formula & case & functional & result \\
\hline
Co(MeCp)2 adsorbed on α-cristobalite SiO2(101) with 4.9 single silanols per nm² & associative (non-dissociative) adsorption at 0.61 nm⁻² & r²SCAN+rVV10 & energy cost of deforming the surface to its adsorbed geometry 0.17 eV; energy cost of distorting the adsorbate from its free geometry to its adsorbed geometry 0.02 eV; adsorbate-slab interaction energy, excluding deformation energies -0.98 eV; nonlocal dispersion contribution to the adsorption energy -0.42 eV \\
Cl₂ adsorbed on chlorinated m-HfO₂(-111) (2.3 nm⁻² terminal Cl, 6.9 nm⁻² bridging Cl) & associative (non-dissociative) adsorption at 0.76 nm⁻² & r²SCAN+rVV10 & energy cost of deforming the surface to its adsorbed geometry 0.02 eV; energy cost of distorting the adsorbate from its free geometry to its adsorbed geometry 0.01 eV; adsorbate-slab interaction energy, excluding deformation energies -0.35 eV; nonlocal dispersion contribution to the adsorption energy -0.17 eV; ΔZPE_ads 0.02 eV; highest harmonic vibrational frequency of the adsorbate 499 1/cm \\
(allyl)(cyclopentadienyl)palladium adsorbed on hydroxylated α-Al2O3(0001), with 15.3 bridging OH per nm² & coverage 0.73 per nm², intact & r²SCAN+rVV10 & energy cost of deforming the surface to its adsorbed geometry 0.02 eV; energy cost of distorting the adsorbate from its free geometry to its adsorbed geometry 0.01 eV; adsorbate-slab interaction energy, excluding deformation energies -0.91 eV; nonlocal dispersion contribution to the adsorption energy -0.45 eV \\
NH3 adsorbed on Si(111), with one CH3 on each top Si atom & coverage 0.87 per nm², intact & r²SCAN+rVV10 & energy cost of deforming the surface to its adsorbed geometry 0.00 eV; energy cost of distorting the adsorbate from its free geometry to its adsorbed geometry 0.00 eV; adsorbate-slab interaction energy, excluding deformation energies -0.13 eV; nonlocal dispersion contribution to the adsorption energy -0.07 eV; ΔZPE_ads 0.03 eV; highest harmonic vibrational frequency of the adsorbate 3587 1/cm \\